Simulation summary

According to HSE06 ΔSCF on r2SCAN geometries, Al on Sc's site next to a vacancy of O in cubic Sc2O3 [Ia-3] (charge +2, on the Sc site with 6 O at 2.08 to 2.16 Å, atom: Sc with 5 O at 1.97 to 2.10 Å, 2.3 Å from the defect) (remark: such values missed their lab check, which had only other elements) has a Sc 2p binding energy shift with respect to the corresponding site in the pristine bulk of 0.44 eV and a Sc 2p BE shift referenced to the mean over Sc sites in the pristine host of 0.53 eV.

At the HSE06 ΔSCF on r2SCAN geometries level, substitutional F on the C site next to substitutional Sc on the Si site (FC–ScSi) in 4H-SiC (4H polytype, charge +2, on the C site with 4 Si at 1.88 to 1.90 Å and the Si site with 4 C at 1.88 to 1.89 Å, atom: Sc with 3 C at 2.08 to 2.14 Å and 1 F at 2.09 Å, part of the defect) (remark: such values missed their lab check, which had only other elements) shows a Sc 2p BE shift referenced to the scandium-on-silicon defect with charge -1 of 2.04 eV.

At the PBEsol ΔSCF on r2SCAN geometries level, Cl on O's site next to Sc on Zr's site in monoclinic ZrO2 [P21/c] (charge +2, on the O site with 3 Zr at 2.05 to 2.16 Å, atom: Sc with 6 O at 2.00 to 2.34 Å and 1 Cl at 2.45 Å, part of the defect) (remark: such values missed their lab check, which had only other elements) shows a Sc 2p BE shift referenced to the scandium-on-zirconium defect with charge -1 of 0.52 eV.

At the PBEsol ΔSCF on r2SCAN geometries level, substitutional Sc on the Ga site next to a N monovacancy (ScGa–VN) in wurtzite GaN (charge +1, atom: Sc with 3 N at 2.04 to 2.06 Å, part of the defect) (remark: such values missed their lab check, which had only other elements) shows a Sc 2p BE shift referenced to the scandium-on-gallium defect with charge 0 of 0.79 eV.